[r2SCAN] Ag2UW2O10 in Pnma: total magnetic moment per atom = 0.00 μB per atom